r2SCAN+rVV10 run on PhSH adsorbed on dried amorphous SiO2, with strained, exposed Si and 1.4 free OH per nm², not dissociated, surface concentration 0.69E14 cm-2 (remark: one small patch, and a learned potential made the glass; the surface is metastable, as it has a lower form) finished: deformation energy of the surface = 0.77 eV, distortion energy of the adsorbate, E_dist,ads = 0.06 eV, ΔE_int of the deformed adsorbate and slab = -1.94 eV, dispersion component of the adsorption energy from the nonlocal correlation functional = -0.45 eV